B1 PbS(110) surface, 8.3 Å film; DFT (LDA); E_vac − E_CBM 3.68 eV; vs experiment: PbS (Fm-3m): electron affinity 4.6 eV (300 K)
ordered W0.5Mo0.5Te2 (space group #12), two-dimensional crystal, 1 layer; DFT (PBE); E_vac − E_CBM 3.58 eV
Sr2Li2CTe(100) surface (space group #31), 8.2 Å film; PBE+D3(BJ); E_vac − E_CBM 1.19 eV
Ge2ScSbTe5(010) surface (space group #8), 5.9 Å film; DFT (PBE); E_vac − E_CBM 3.60 eV
ordered Sn0.5Ge0.5Se (space group #11), two-dimensional crystal, 2 layers; DFT (LDA); E_vac − E_CBM 4.29 eV
chalcopyrite SnZnSb2(110) surface, 6.8 Å film; hybrid DFT (HSE06); E_vac − E_CBM 4.59 eV
InSbSeTe2 (space group R3m), sheet, 1 layer; rVV10+SOC (remark: doubtful); E_vac − E_CBM 4.92 eV
Ta2O5(010) surface (space group #65), 19.7 Å film; DFT (PBE); E_vac − E_CBM 4.61 eV; vs experiment: Ta2O5 (phase not stated): electron affinity 3.3 eV
alpha-Al2O3 (space group R-3c), (0001) surface, 6.6 Å film; DFT (PBE); E_vac − E_CBM 1.93 eV; vs experiment: Al2O3 (phase not stated): electron affinity 1.92 eV
Zn2Na2S3(010) surface (space group #14), 3.5 Å film; DFT (PBE); E_vac − E_CBM 2.16 eV
ZrO2 (space group Pca21), (100) surface, 10.5 Å film; DFT (LDA); E_vac − E_CBM 4.19 eV; vs experiment: ZrO2 (phase not stated): electron affinity 2.5 eV
2H-WTe2, two-dimensional crystal, 4 layers; HSE06@PBE; E_vac − E_CBM 3.46 eV